First-principles data

We ran DFT-PBE on the (100) surface of FeNi2 in I4/mmm (6.3 Å film) and found that its magnetic moment is 1.41 μB per atom.